Simulation summary

Task: estimate the GW (G0W0@PBE) result for NbSe₂Br₂ [No. 12] (+3.6% biaxial strain in the (001) plane).
Answer: computed smallest direct gap 1.525 eV

Task: estimate the GFN1-xTB (tight binding) result for an isolated sheet of molybdenum disulfide (+1% uniaxial strain along a shortest lattice vector) (remark: without LO-TO splitting).
Answer: highest-frequency Γ mode without LO–TO splitting 408 1/cm